Calculated properties

With HSE06 hybrid DFT, we obtain for ZrCuIn2 (space group P4/mmm, #123) (constrained to the ZrAgIn2 lattice) a lowest Γ-point phonon frequency excluding acoustic modes (imaginary reported as negative) of 58.73 1/cm.
Calculations on RbNa2SbSeS3 (space group Cm, #8) with DFT (PBEsol) yield a lowest Γ-point phonon frequency excluding acoustic modes (imaginary reported as negative) of 51.21 1/cm, an average ε∞ of 4.375 and a static refractive index n(0) averaged over directions of 2.092.
With PET-MAD-S 1.6 (machine-learned potential), we obtain for Hg4S3Se (space group Pmm2, #25) a lowest Γ-point phonon frequency excluding acoustic modes (imaginary reported as negative) of 20.81 1/cm.
Calculations on L12 Pt3Sn (under biaxial strain of +1% in the (001) plane) with rev-vdW-DF2 yield a lowest Γ-point phonon frequency excluding acoustic modes (imaginary reported as negative) of 76.85 1/cm.
Calculations on AgAlTe2 (space group P-4m2) with DFT (PBEsol) yield a lowest Γ-point phonon frequency excluding acoustic modes (imaginary reported as negative) of 38.51 1/cm.
With DFT (PBEsol), we obtain for CaAl2Se4 (space group I-42m) a lowest Γ-point phonon frequency excluding acoustic modes (imaginary reported as negative) of 69.86 1/cm.
Calculations on TiWRhAl3 (space group Amm2, #38) with SevenNet-0 (machine-learned potential) yield a lowest Γ-point phonon frequency excluding acoustic modes (imaginary reported as negative) of 42.42 1/cm.
Calculations on Lu2InSn3O6 (space group C2/m) (-1% biaxial strain in the (010) plane) with r2SCAN meta-GGA yield a lowest Γ-point phonon frequency excluding acoustic modes (imaginary reported as negative) of 48.07 1/cm.
Calculations on Sc2PSe (space group P4/mmm, #123) with MACE-MPA-0 (machine-learned potential) yield a lowest Γ-point phonon frequency excluding acoustic modes (imaginary reported as negative) of 103.5 1/cm.
With r2SCAN meta-GGA, we obtain for ZnO (zinc oxide) (space group P6_3mc, #186) (under biaxial strain of +0.5% in the (11-20) plane) a lowest Γ-point phonon frequency excluding acoustic modes (imaginary reported as negative) of 30.35 1/cm.
Calculations on La2Ni2GeAs (space group P-6m2, #187) with HSE06 hybrid DFT yield a lowest Γ-point phonon frequency excluding acoustic modes (imaginary reported as negative) of 78.41 1/cm.
With DFT (PBEsol), we obtain for ZnAlAsSe (space group R3m) a lowest Γ-point phonon frequency excluding acoustic modes (imaginary reported as negative) of 60.63 1/cm, a lattice thermal conductivity at 300 K, averaged over x, y and z of 17.33 W/(m·K), an in-plane (⊥ c) lattice thermal conductivity at 300 K of 18.21 W/(m·K) and an average lattice thermal conductivity of the isotopically pure crystal at 300 K of 18.08 W/(m·K).
Calculations on Bi2SnO5 (space group Cmc2_1, #36) with PET-OMat-S (machine-learned potential) yield a lowest Γ-point phonon frequency excluding acoustic modes (imaginary reported as negative) of 60.65 1/cm.
With HSE06 hybrid DFT, we obtain for Si3Ge3N8 (space group R-3m, #166) (constrained to the Zr3Si3N8 lattice) a lowest Γ-point phonon frequency excluding acoustic modes (imaginary reported as negative) of 168.2 1/cm.
With PET-OMat-S (machine-learned potential), we obtain for NbMo5 (space group Cmmm, #65) a lowest Γ-point phonon frequency excluding acoustic modes (imaginary reported as negative) of 160.3 1/cm.
Calculations on WPt2Ni (space group I4/mmm, #139) (constrained to the WRu2Ni lattice) with DFT (PBEsol) yield a lowest Γ-point phonon frequency excluding acoustic modes (imaginary reported as negative) of 141.7 1/cm.
With PET-OMat-S (machine-learned potential), we obtain for BaCrNiAs2 (space group I-4m2, #119) (under biaxial strain of +2.4% in the (100) plane) a lowest Γ-point phonon frequency excluding acoustic modes (imaginary reported as negative) of 73.79 1/cm.
Calculations on MgCd3S3Te (space group Pmn2_1, #31) with HSE06 hybrid DFT yield a lowest Γ-point phonon frequency excluding acoustic modes (imaginary reported as negative) of 38.09 1/cm.
Calculations on B3AlP3As (space group Amm2, #38) (3 GPa) with GFN1-xTB (tight binding) yield a lowest Γ-point phonon frequency excluding acoustic modes (imaginary reported as negative) of -78.66 1/cm.
Calculations on TiF (titanium monofluoride) (space group R-3m, #166) (1.5 GPa) with HSE06+D3(BJ) yield a lowest Γ-point phonon frequency excluding acoustic modes (imaginary reported as negative) of 174.9 1/cm.
Calculations on Au2Cu (space group I4/mmm, #139) with BEEF-vdW yield a lowest Γ-point phonon frequency excluding acoustic modes (imaginary reported as negative) of 68.34 1/cm.
With r2SCAN meta-GGA, we obtain for Cu3VSSe3 (space group R3m, #160) a lowest Γ-point phonon frequency excluding acoustic modes (imaginary reported as negative) of 77.02 1/cm.
With SevenNet-0 (machine-learned potential), we obtain for YInF6 (space group Fm-3m) a lowest Γ-point phonon frequency excluding acoustic modes (imaginary reported as negative) of -27.82 1/cm.
Calculations on GePTe3 (space group R-3, #148) (under biaxial strain of -3% in the (0001) plane) with rVV10 yield a lowest Γ-point phonon frequency excluding acoustic modes (imaginary reported as negative) of 25.44 1/cm.